First-principles data

## amorphous Zn58Si30W12 oxide
r2SCAN+rVV10 results
remark: a learned potential made the glass
optical dielectric constant: 3.19
ε(0): 9.50

## a-Ge<sub>5</sub>S<sub>71</sub>Se<sub>24</sub>
r2SCAN+rVV10 results
remark: a learned potential made the glass
optical dielectric constant: 5.01
ε(0): 5.54